crystal & space group & case & method & remark & result \\
\hline
N dangling bond (backed by three Ga) with O in place of the N near the interface of Al2SiO5 on GaN(0001) & - & in the GaN, 1.2 Å away from interface 2 with Al$_{2}$SiO$_{5}$, nitrogen face (000$\bar{1}$) & HSE06 & one site in one model & net spin moment, q = 0 0.00 μ_B; O–Ga bond length, the shortest bond of the O atom, in charge state 0 1.898 angstrom; intrinsic atomic orbital charge, O atom, q = 0 -0.74 e \\
GaN & P6$_{3}$mc & Sc_Ga at the (10$\bar{1}$0) IDB* inversion domain boundary, charge state 0 & r2SCAN & not checked against measurements & segregation energy at the site closest to the fault plane (negative = bound) -0.116 eV \\
the gas-phase ligand exchange SiH2I2 + SiH2Cl2 → SiHClI2 + SiH3Cl & - & - & transition-state theory with Eckart tunneling on r2SCAN-D4//ωB97X-D3(BJ) & not checked against measurements & log10 of the bimolecular rate constant in cm³/(molecule·s) at 100 °C (high-pressure limit) -37.5; log10 of the bimolecular rate constant in cm³/(molecule·s) at 200 °C (high-pressure limit) -32.7; log10 of the bimolecular rate constant in cm³/(molecule·s) at 300 °C (high-pressure limit) -29.6; log10 of the bimolecular rate constant in cm³/(molecule·s) at 400 °C (high-pressure limit) -27.3 \\
interstitial H near the interface of HfO2/SiO2 on Si(001) & - & 6.5 Å into the Si from interface 1, the upper (001) face of Si against SiO2, bonded to 2 Si at charge +1, bonded to 1 Si at charge -1 & HSE06 & one site in one model; this method missed its lab check & isotropic 29Si hyperfine parameter at the most spin-polarized atom in charge state 0 -123.3 MHz \\